amorphous HfO<sub>2</sub> bearing 6.7 fluorine atoms per square nanometer, surface F atom (bonded to Hf; accepting an H bond from O; 1.7 Å below the adsorbate-free surface's top heavy atom) beside intact adsorbed H2O2, coverage 0.84 per nm² | r2SCAN+rVV10 (remark: one small patch, and a learned potential made the glass; the surface is metastable, as it has a lower form; a bond of the surface opens) | bond length F-Hf: 2.01 Å | hydrogen-bond length from H to its acceptor (accepted from O): 1.64 Å